DFT results

B2NP(11-20) surface [R3m, No. 160], 7.2 Å slab
functional: PBEsol
specific surface energy: 0.72 J m-2